Simulation summary

When Pd2BiTe in P-6m2 is calculated with MACE-MPA-0 (machine-learned potential), the formation energy from the elements is -0.38 eV per atom.

When ordered Ba0.25Sr0.75S in P4/mmm is calculated with r2SCAN, the formation energy from the elements is -2.44 eV per atom.

We ran WC on TlTe2 in C2/m and found that its formation energy from the elements is -0.06 eV per atom.

When MnV2B4 in Immm is calculated with HSE06 (remark: doubtful: it includes the strain energy of another functional's geometry), the formation energy from the elements is -0.57 eV per atom.

We ran PET-OMat-S (machine-learned potential) on Ti6Nb3FeRu2 in Cmmm and found that its formation energy from the elements is -0.29 eV per atom.

We ran r2SCAN on Mg4NiPdGe2 in P-6m2 and found that its formation energy from the elements is -0.34 eV per atom.

We ran SevenNet-l3i5 (machine-learned potential) on Ti2Co3Ga in R-3m and found that its formation energy from the elements is -0.40 eV per atom.

When HfTi2Zn2Al2 in C2/m is calculated with HSE06 (remark: doubtful: it includes the strain energy of another functional's geometry), the formation energy from the elements is -0.31 eV per atom.

We ran AM05 on ordered Cs0.5Rb0.5HgSb0.5P0.5 in P-3m1 and found that its formation energy from the elements is -0.40 eV per atom.

When Sr2CdAl7 in P-4m2 is calculated with PBEsol, the formation energy from the elements is -0.23 eV per atom.

When Sc6TeS4 in C2/m is calculated with r2SCAN, the formation energy from the elements is -1.77 eV per atom.

We ran HSE06 on SrCaNI in P-3m1 (ordered, space group P3m1, 50% unlike pairs) and found that its formation energy from the elements is -1.22 eV per atom.